formula & functional & remark & silicon interstitial or interstitialcy migration barrier in the [001] direction [eV] & silicon interstitial or interstitialcy migration barrier in the [1-30] direction [eV] \\
\hline
Si diffusion along the bcc Mo Σ5[001](310) STGB & DFT-PBEsol & the same calculation in r2SCAN missed its lab check & 1.55 & 1.55 \\